Computed values

When 1T-germanium(IV) sulfide in P3̄m1 is calculated with r2SCAN+rVV10, the bulk modulus is 42 GPa. Experiment gives GeS2 (amorphous) a bulk modulus of 13.5 GPa. We ran DFT (r2SCAN) on Y₂PbO₂ in I4/mmm and found that its density is 6.71 g/cm³, its energy above competing phases is -27 meV/atom, its cohesive energy is 6.15 eV/atom and its states at Fermi level is 0.24 per eV per atom.